crystal; space group; case; theory; volume [Å³ per atom]
monoclinic ZrTi5N6; No. 12; +1.2% strain applied along the [010] axis; GFN1-xTB (tight binding); 9